1. ordered ReS₁.₅Se₀.₅, two-dimensional (2D) nanosheet: DFT-PBE near-Fermi-level density of states (DOS, window half-width ≈ 0.2 eV) 0.251 states/eV per atom